a-Al2O3 (7.2 OH/nm²), surface O atom (bonded to H and 2 Al; donating an H bond to O; 3.4 Å below the adsorbate-free surface's top heavy atom) beside reacted HF (split into F (on Al) and H (on O)), surface coverage 0.90 nm⁻² by r2SCAN on r2SCAN+rVV10 geometries (remark: one small patch, and a learned potential made the glass; the surface is metastable, as it has a lower form; other products may be lower) → ground-state QTAIM charge of O -1.54 e, Bader charge of O with the core hole (hole charge included) -0.91 e
α-cristobalite SiO2(101) surface with 4.9 single silanol groups per nm², surface O atom (bonded to H and Si, and to Zr of the adsorbate; level with the adsorbate-free surface's top heavy atom) beside the adsorbed product of the step Zr-O-H* + Hf(NMe2)4 → Zr-O-Hf(NMe2)3* + HNMe2 (earlier: ZrCl4 binds at O-H and loses Cl as HCl, then H2O replaces the grafted group's Cl with OH, releasing HCl (three times)), surface coverage 0.61 nm⁻² by r2SCAN on r2SCAN+rVV10 geometries (remark: the product may have lower forms) → ground-state QTAIM charge of O -1.49 e, Bader charge of O with the core hole (hole charge included) -0.92 e
hydroxylated monoclinic HfO2(-111) surface (2.3 terminal OH/nm², 2.3 bridging OH/nm²), surface O atom (bonded to 3 Hf, and to Hf of the adsorbate; 1.2 Å below the adsorbate-free surface's top heavy atom) beside the adsorbed product of the step O-Hf(NEtMe)3* + O3 → O-Hf(NEtMe)2(NMeCHMe-OOOH)* (earlier: Hf(NEtMe)4 binds at O-H and loses NEtMe as HNEtMe), surface coverage 0.76 nm⁻² by r2SCAN on r2SCAN+rVV10 geometries (remark: the product may have lower forms) → ground-state QTAIM charge of O -1.37 e, Bader charge of O with the core hole (hole charge included) -0.84 e